Computed values

PBE+U gives Li3VO3 (lithium vanadium oxide) (Fmm2) a lattice parameter a of 11.81 Å, a cell length b of 11.99 Å and a lattice parameter c of 8.356 Å.